Simulation summary

compound & space group & case & functional & remark & result \\
\hline
YVO3 & Pnma & (121) surface & PET-MAD, on structures that it relaxed and DFT didn't & on (121), O next to V and Y, H to O & dissociative adsorption energy of H2O with fragments on neighboring sites, relaxed and evaluated with a machine-learned potential -0.94 eV \\
murdochite-type Ni6MnO8 & Fm-3m & - & r²SCAN+U & - & modulus of elasticity in shear 96 GPa; Young's modulus E 245 GPa \\
RaPd2P4 & I4/mmm & - & r²SCAN & - & bulk modulus B_0 94 GPa \\
Y2Ti2Co15 & R-3m & - & r²SCAN & - & Wulff shape elongation 1; equilibrium morphology flatness 1.02; area fraction of the dominant facet family in the Wulff shape 27 %; area-averaged γ of the equilibrium crystal shape (ECS) 2.14 J/m^2; 5 nm particle formation energy 0.090 eV/atom; sphericity of the Wulff shape 0.97 \\
Fe5Cr(PO4)6 & P1 & - & r²SCAN+U & - & bulk modulus B_0 116 GPa \\
m-Ni4B3 (001) surface & - & without spin polarization & r²SCAN & - & E_surf 2.11 J/m^2 \\
TaV3C & Pnma & - & GGA-PBEsol & - & ΔH_f -0.35 eV/atom \\
PbSb2Te4 & R-3m & - & r²SCAN+rVV10 & - & volume 33.0 Å3/atom \\